Calculated properties

Ti-substituted wurtzite Al$_{0.75}$Sc$_{0.25}$N (cation-site fraction 12.5%) with compensating cation vacancies (cation-site fraction 4.17%), stress-free, one quasi-random Al28Sc12Ti6N48 cell, lowest unconstrained path found for polarization reversal in 48 formula units by r2SCAN+rVV10 (remark: not checked against measurements; the saddle is unconfirmed) => transition-state energy for polarization switching, relative to the initial polar state 25.7 meV per formula unit
HfO$_{2}$ in the polar orthorhombic Pca2_1 structure with Zr replacing 25% of the cations, the dopants filling adjacent (001) cation planes of the polar phase in turn, stress-free, Hf24Zr8O64 cell, uniform polarization reversal with the polar and spacer layers swapping roles by r2SCAN (remark: not checked against measurements; another path to the same state is lower) => transition-state energy for polarization switching, relative to the initial polar state 65.7 meV per formula unit
Hf$_{0.5}$Zr$_{0.5}$O$_{2}$ (polar orthorhombic Pca2₁) doped with La on 6.25% of the cation sublattice and charge-balanced by vacancies on 1.56% of O sites, stress-free, one quasi-random Hf15Zr15La2O63 cell, uniform polarization reversal with the polar and spacer layers swapping roles by HSE06 on r2SCAN+rVV10 geometries (remark: not checked against measurements) => transition-state energy for polarization switching, relative to the initial polar state 48.5 meV per formula unit
polar o-HfO$_{2}$ co-doped on the cation sublattice with Ga (12.5%) and Ta (12.5%), stress-free, one quasi-random Hf24Ga4Ta4O64 cell, uniform polarization reversal with oxygen crossing the cation planes, through Pbcm by LDA (remark: not checked against measurements) => transition-state energy for polarization switching, relative to the initial polar state 139.5 meV per formula unit, reaction energy of polarization switching, E$_{final}$ − E$_{initial}$, without dopant rearrangement 2.4 meV per formula unit, ½ΔP on switching, c-axis component 76.1 μC/cm2
wurtzite AlN with Zr on 18.8% of the cation sites and compensating vacancies on 6.25% of the cation sites, stress-free, one quasi-random Al36Zr9N48 cell, lowest unconstrained path found for polarization reversal in 48 formula units by HSE06 on r2SCAN+rVV10 geometries (remark: not checked against measurements) => transition-state energy for polarization switching, relative to the initial polar state 53.8 meV per formula unit
o-ZrO$_{2}$ (Pca2₁, polar), (111) film at -2% biaxial strain, uniform polarization reversal through the tetragonal structure by PBEsol (remark: not checked against measurements) => transition-state energy for polarization switching, relative to the initial polar state 33.0 meV per formula unit, ½ΔP on switching, c-axis component 58.6 μC/cm2
polar orthorhombic (Pca21) ZrO2 with Gd on 6.25% of the cation sites and compensating vacancies on 1.56% of the O sites, (001) film at 0% biaxial strain, one quasi-random Zr30Gd2O63 cell, uniform polarization reversal through the tetragonal structure by PBEsol (remark: not checked against measurements) => transition-state energy for polarization switching, relative to the initial polar state 28.3 meV per formula unit, reaction energy of polarization switching, E$_{final}$ − E$_{initial}$, without dopant rearrangement 14.9 meV per formula unit, ½ΔP on switching, c-axis component 48.6 μC/cm2
La-substituted wurtzite Al$_{0.83}$Sc$_{0.17}$N (4.17% cation-site substitution), stress-free, one quasi-random Al38Sc8La2N48 cell, uniform polarization reversal through the layered hexagonal structure by r2SCAN (remark: not checked against measurements) => transition-state energy for polarization switching, relative to the initial polar state 216.5 meV per formula unit, reaction energy of polarization switching, E$_{final}$ − E$_{initial}$, without dopant rearrangement 0.5 meV per formula unit, ½ΔP on switching, c-axis component 121.1 μC/cm2
Ca-substituted wurtzite GaN, 6.25% on cation sites, with 2.08% of N sites vacant to compensate, stress-free, one quasi-random Ga45Ca3N47 cell, uniform polarization reversal through the layered hexagonal structure by r2SCAN+rVV10 (remark: not checked against measurements) => transition-state energy for polarization switching, relative to the initial polar state 403.2 meV per formula unit, reaction energy of polarization switching, E$_{final}$ − E$_{initial}$, without dopant rearrangement 1.5 meV per formula unit, ½ΔP on switching, c-axis component 125.9 μC/cm2
wurtzite-structure AlN containing 4.17 at.% magnesium and 4.17 at.% zirconium relative to total cations, stress-free, one quasi-random Al44Mg2Zr2N48 cell, uniform polarization reversal through the layered hexagonal structure by r2SCAN+rVV10 (remark: not checked against measurements) => transition-state energy for polarization switching, relative to the initial polar state 189.7 meV per formula unit, reaction energy of polarization switching, E$_{final}$ − E$_{initial}$, without dopant rearrangement 2.3 meV per formula unit, ½ΔP on switching, c-axis component 130.1 μC/cm2
polar o-ZrO$_{2}$ co-doped on the cation sublattice with Y (6.25%) and Nb (6.25%), stress-free, one quasi-random Zr28Y2Nb2O64 cell, uniform polarization reversal through the tetragonal structure by r2SCAN (remark: not checked against measurements; probably an upper bound) => transition-state energy for polarization switching, relative to the initial polar state 29.2 meV per formula unit
Sc-substituted wurtzite AlN (25% cation-site substitution), (0001) film at -3% biaxial strain, one quasi-random Al36Sc12N48 cell, uniform polarization reversal through the layered hexagonal structure by PBEsol (remark: not checked against measurements) => transition-state energy for polarization switching, relative to the initial polar state 482.7 meV per formula unit, reaction energy of polarization switching, E$_{final}$ − E$_{initial}$, without dopant rearrangement 3.3 meV per formula unit
wurtzite AlN with Er on 4.17% of the cation sites, stress-free, one quasi-random Al46Er2N48 cell, lowest unconstrained path found for polarization reversal in 48 formula units by PBEsol (remark: not checked against measurements) => transition-state energy for polarization switching, relative to the initial polar state 83.0 meV per formula unit
polar orthorhombic (Pca21) Hf0.5Zr0.5O2 with Y on 6.25% of the cation sites and compensating vacancies on 1.56% of the O sites, (111) film at +1% biaxial strain, one quasi-random Hf15Zr15Y2O63 cell, uniform polarization reversal with the polar and spacer layers swapping roles by r2SCAN+rVV10 (remark: not checked against measurements) => transition-state energy for polarization switching, relative to the initial polar state 40.6 meV per formula unit, reaction energy of polarization switching, E$_{final}$ − E$_{initial}$, without dopant rearrangement 13.8 meV per formula unit, ½ΔP on switching, c-axis component 46.0 μC/cm2, out-of-plane P$_{s}$ 26.4 μC/cm2
In-substituted wurtzite Al$_{0.75}$Sc$_{0.25}$N (4.17% cation-site substitution), stress-free, one quasi-random Al34Sc12In2N48 cell, uniform polarization reversal through the layered hexagonal structure by LDA (remark: not checked against measurements) => transition-state energy for polarization switching, relative to the initial polar state 103.9 meV per formula unit, reaction energy of polarization switching, E$_{final}$ − E$_{initial}$, without dopant rearrangement 6.5 meV per formula unit, ½ΔP on switching, c-axis component 117.7 μC/cm2
polar o-ZrO$_{2}$ co-doped with cation-site Y (6.25%) and anion-site F (3.12%), stress-free, one quasi-random Zr30Y2O62F2 cell, uniform polarization reversal with the polar and spacer layers swapping roles by HSE06 on r2SCAN+rVV10 geometries (remark: not checked against measurements) => transition-state energy for polarization switching, relative to the initial polar state 54.9 meV per formula unit
polar orthorhombic (Pca21) Hf0.5Zr0.5O2 with Ni on 9.38% of the cation sites and compensating vacancies on 4.69% of the O sites, stress-free, one quasi-random Zr15Hf14Ni3O61 cell, uniform polarization reversal with oxygen crossing the cation planes, through Pbcm by HSE06 on r2SCAN+rVV10 geometries (remark: not checked against measurements) => transition-state energy for polarization switching, relative to the initial polar state 178.3 meV per formula unit
polar orthorhombic (Pca21) Hf$_{0.5}$Zr$_{0.5}$O$_{2}$ with Ge on 6.25% of the cation sites, (001) film at 0% biaxial strain, one quasi-random Hf15Zr15Ge2O64 cell, uniform polarization reversal with the polar and spacer layers swapping roles by PBEsol (remark: not checked against measurements) => transition-state energy for polarization switching, relative to the initial polar state 32.0 meV per formula unit, reaction energy of polarization switching, E$_{final}$ − E$_{initial}$, without dopant rearrangement -0.2 meV per formula unit, ½ΔP on switching, c-axis component 45.4 μC/cm2
HfO$_{2}$ (polar orthorhombic Pca2₁) doped with Ca on 3.12% of the cation sublattice and charge-balanced by vacancies on 1.56% of O sites, (111) film at +2% biaxial strain, one quasi-random Hf31CaO63 cell, lowest unconstrained path found for polarization reversal in 32 formula units by r2SCAN+rVV10 (remark: not checked against measurements; the path passes a structure below both polar states) => transition-state energy for polarization switching, relative to the initial polar state 32.6 meV per formula unit
polar o-ZrO$_{2}$ co-doped with cation-site Ga (12.5%) and anion-site F (6.25%), stress-free, one quasi-random Zr28Ga4O60F4 cell, uniform polarization reversal with oxygen crossing the cation planes, through Pbcm by r2SCAN (remark: not checked against measurements) => transition-state energy for polarization switching, relative to the initial polar state 148.8 meV per formula unit, reaction energy of polarization switching, E$_{final}$ − E$_{initial}$, without dopant rearrangement 15.7 meV per formula unit, ½ΔP on switching, c-axis component 77.5 μC/cm2
polar orthorhombic (Pca21) HfO2 with V on 6.25% of the cation sites and N on 3.12% of the anion sites, stress-free, one quasi-random Hf30V2O62N2 cell, uniform polarization reversal with oxygen crossing the cation planes, through Pbcm by HSE06 on r2SCAN+rVV10 geometries (remark: not checked against measurements) => transition-state energy for polarization switching, relative to the initial polar state 181.1 meV per formula unit
polar o-HfO$_{2}$ co-doped on the cation sublattice with In (12.5%) and Nb (12.5%), stress-free, one quasi-random Hf24In4Nb4O64 cell, uniform polarization reversal through the tetragonal structure by LDA (remark: not checked against measurements; the tetragonal structure is no minimum here, so the path may pass by others) => transition-state energy for polarization switching, relative to the initial polar state 65.2 meV per formula unit, reaction energy of polarization switching, E$_{final}$ − E$_{initial}$, without dopant rearrangement 0.0 meV per formula unit, ½ΔP on switching, c-axis component 56.7 μC/cm2
polar o-Hf$_{0.5}$Zr$_{0.5}$O$_{2}$ co-doped on the cation sublattice with Sc (3.12%) and Ta (3.12%), stress-free, one quasi-random Hf15Zr15ScTaO64 cell, uniform polarization reversal with the polar and spacer layers swapping roles by r2SCAN (remark: not checked against measurements; another path to the same state is lower) => transition-state energy for polarization switching, relative to the initial polar state 63.0 meV per formula unit
polar Pca2₁ ZrO$_{2}$ with anion-site N at 3.12% and charge-compensating O vacancies at 1.56% of the O sites, stress-free, Zr32O61N2 cell, uniform polarization reversal with oxygen crossing the cation planes, through Pbcm by HSE06 on r2SCAN+rVV10 geometries (remark: not checked against measurements) => transition-state energy for polarization switching, relative to the initial polar state 175.2 meV per formula unit
Hf$_{0.5}$Zr$_{0.5}$O$_{2}$ (polar orthorhombic Pca2₁) doped with Mg on 3.12% of the cation sublattice and charge-balanced by vacancies on 1.56% of O sites, stress-free, one quasi-random Zr16Hf15MgO63 cell, uniform polarization reversal with the polar and spacer layers swapping roles by r2SCAN+rVV10 (remark: not checked against measurements; another path to the same state is lower) => transition-state energy for polarization switching, relative to the initial polar state 103.4 meV per formula unit
polar orthorhombic (Pca21) ZrO$_{2}$ with Ge on 6.25% of the cation sites, (001) film at 0% biaxial strain, one quasi-random Zr30Ge2O64 cell, lowest unconstrained path found for polarization reversal in 32 formula units by LDA (remark: not checked against measurements) => transition-state energy for polarization switching, relative to the initial polar state 7.4 meV per formula unit
polar orthorhombic (Pca21) ZrO2 with Gd on 12.5% of the cation sites and Nb on 12.5% of the cation sites, stress-free, one quasi-random Zr24Gd4Nb4O64 cell, uniform polarization reversal through the tetragonal structure by r2SCAN (remark: not checked against measurements) => transition-state energy for polarization switching, relative to the initial polar state 16.2 meV per formula unit, reaction energy of polarization switching, E$_{final}$ − E$_{initial}$, without dopant rearrangement -3.8 meV per formula unit, ½ΔP on switching, c-axis component 48.2 μC/cm2
wurtzite GaN, (0001) film at +2% biaxial strain, uniform polarization reversal through the layered hexagonal structure by r2SCAN (remark: not checked against measurements) => transition-state energy for polarization switching, relative to the initial polar state 486.4 meV per formula unit
HfO$_{2}$ in the polar orthorhombic Pca2_1 structure with Al replacing 3.12% and Sc replacing 3.12% of the cations, charge-balanced by vacancies on 1.56% of the O sites, stress-free, one quasi-random Hf30AlScO63 cell, lowest unconstrained path found for polarization reversal in 32 formula units by HSE06 on r2SCAN+rVV10 geometries (remark: not checked against measurements) => transition-state energy for polarization switching, relative to the initial polar state 66.3 meV per formula unit
wurtzite AlN with In on 8.33% of the cation sites, with the dopants filling adjacent basal planes in turn, stress-free, Al44In4N48 cell, lowest unconstrained path found for polarization reversal in 48 formula units by HSE06 on r2SCAN+rVV10 geometries (remark: not checked against measurements) => transition-state energy for polarization switching, relative to the initial polar state 93.0 meV per formula unit
Hf$_{0.5}$Zr$_{0.5}$O$_{2}$ (polar orthorhombic Pca2₁) doped with Gd on 6.25% of the cation sublattice and charge-balanced by vacancies on 1.56% of O sites, (111) film at -3% biaxial strain, one quasi-random Hf15Zr15Gd2O63 cell, uniform polarization reversal with the polar and spacer layers swapping roles by PBEsol (remark: not checked against measurements) => transition-state energy for polarization switching, relative to the initial polar state 34.7 meV per formula unit, reaction energy of polarization switching, E$_{final}$ − E$_{initial}$, without dopant rearrangement 22.1 meV per formula unit, ½ΔP on switching, c-axis component 53.6 μC/cm2
polar orthorhombic (Pca21) ZrO2 with Pb on 9.38% of the cation sites and compensating vacancies on 4.69% of the O sites, stress-free, one quasi-random Zr29Pb3O61 cell, lowest unconstrained path found for polarization reversal in 32 formula units by r2SCAN (remark: not checked against measurements) => transition-state energy for polarization switching, relative to the initial polar state 45.5 meV per formula unit